{"formula": "I1 Mg1 Sb1 Se2", "sg": "C2/m", "case": "(010)-oriented surface, 8.1 Å thick film", "xc": "DFT-r2SCAN", "ionization potential (IP) [eV]": 5.90}
{"formula": "As1 Ca2 N1 Zn1", "sg": "P2₁/m", "case": "(100)-oriented surface, 19.0 Å thick film", "xc": "PBEsol+D3", "ionization potential (IP) [eV]": 1.94}
{"formula": "ZnInNO", "sg": "Pmc21", "case": "(010) surface, 11.6 Å film", "xc": "optB88-vdW", "ionization potential (IP) [eV]": 5.64}
{"formula": "O7 Si2 Yb2", "case": "(110) film, thickness ~11 Å, S replacing the outermost O atoms", "xc": "DFT-HSE06", "remark": "4f levels left out", "ionization potential (IP) [eV]": 7.56}
{"formula": "Hg1 I2 Pb2 S2", "sg": "C2/m", "case": "(010)-oriented surface, 11.1 Å thick film", "xc": "HISS", "ionization potential (IP) [eV]": 6.60}
{"formula": "ordered MoSe₁.₈Te₀.₂", "sg": "Cm", "case": "sheet, 2 layers thick", "xc": "r2SCAN+D3(BJ)", "remark": "doubtful", "ionization potential (IP) [eV]": 5.47}
{"formula": "Ga1 In4 P4 Sb1", "sg": "Imm2", "case": "(010)-oriented surface, 8.4 Å thick film", "xc": "DFT-r2SCAN", "ionization potential (IP) [eV]": 4.77}
{"formula": "F6 Li1 Pd1 Rb1", "sg": "P312", "case": "(112̄0)-oriented surface, 5.2 Å thick film", "xc": "DFT-PBEsol", "ionization potential (IP) [eV]": 7.54}
{"formula": "Cu1 Ga1 O1 S1", "sg": "P2₁/c", "case": "(001)-oriented surface, 14.7 Å thick film", "xc": "HSEsol", "ionization potential (IP) [eV]": 5.69}
{"formula": "La1 O3 Sc1", "sg": "P2₁/m", "case": "(001)-oriented surface, 6.4 Å thick film", "xc": "DFT-HSE06", "ionization potential (IP) [eV]": 6.11}
{"formula": "Cd2 H2 O3", "sg": "P3̄m1", "case": "sheet, thickness 1 layer", "xc": "MGGAC", "ionization potential (IP) [eV]": 4.19}
{"formula": "As2 S1 Te2", "case": "sheet", "xc": "TM", "remark": "doubtful: the k-points may have missed a band edge, or a crossing of bands", "ionization potential (IP) [eV]": 5.27}
{"formula": "Ga5N2P2As", "sg": "Imm2", "case": "(100) surface, 7.3 Å film", "xc": "HISS", "ionization potential (IP) [eV]": 5.26}
{"formula": "Ge1 O4 Ti1", "sg": "C2/m", "case": "(110)-oriented surface, 7.0 Å thick film", "xc": "HISS", "ionization potential (IP) [eV]": 9.56}
{"formula": "MgPb2Sn2Se5", "sg": "Imm2", "case": "(100) surface, 8.3 Å film", "xc": "LAK", "ionization potential (IP) [eV]": 4.51}
{"formula": "I3 In1 Sn1", "sg": "C2/m", "case": "(001)-oriented surface, 11.6 Å thick film", "xc": "DFT-PBEsol", "ionization potential (IP) [eV]": 5.18}
{"formula": "Al1 O3 Sc1", "sg": "P2₁/m", "case": "(010)-oriented surface, 8.1 Å thick film", "xc": "DFT-r2SCAN", "ionization potential (IP) [eV]": 5.61}
{"formula": "α-cristobalite GeO2", "sg": "P41212", "case": "(001) surface, 9.0 Å film", "xc": "DFT-PBEsol", "ionization potential (IP) [eV]": 8.07}
{"formula": "Cl6 In1 Ni1 Rb1", "sg": "P312", "case": "(112̄0)-oriented surface, 9.5 Å thick film", "xc": "DFT-r2SCAN", "ionization potential (IP) [eV]": 6.93}
{"formula": "K2 Na2 O4 Th1", "sg": "C2/m", "case": "(001)-oriented surface, 7.1 Å thick film", "xc": "DFT-PBEsol", "ionization potential (IP) [eV]": 2.64}
{"formula": "Br6 Ca2 Pb1", "case": "Cl substituting for Br (next to 1 Ca and 2 Pb) in a sheet, 1 in every 18 substituted", "xc": "DFT-PBEsol", "ionization potential (IP) [eV]": 7.03}
{"formula": "Ge1 Hf1 O8 Si2", "sg": "Cmm2", "case": "(010)-oriented surface, 9.5 Å thick film", "xc": "DFT-r2SCAN", "ionization potential (IP) [eV]": 7.10}
{"formula": "AlSiP3", "sg": "Pnma", "case": "(001) surface, 6.1 Å film", "xc": "DFT-r2SCAN", "ionization potential (IP) [eV]": 5.34}
{"formula": "Ga1 Se2 Y1", "sg": "R3̄m", "case": "(112̄0)-oriented surface, 8.1 Å thick film", "xc": "DFT-r2SCAN", "ionization potential (IP) [eV]": 4.33}